1. La2TeI2 (space group R-3m), orbitals: I La Te: r2SCAN+D4 I s-orbital weight at EF in the free-standing layer 0.00 %, proportion of iodine p states in the Fermi-level density of states of the isolated monolayer 3 %, La s-orbital weight at EF in the free-standing layer 0.00 %, La d contribution to the monolayer DOS at the Fermi level 72 %, proportion of lanthanum f states in the density of states at the Fermi energy of an isolated monolayer 18 %, Te s-orbital weight at EF in the free-standing layer 0.00 %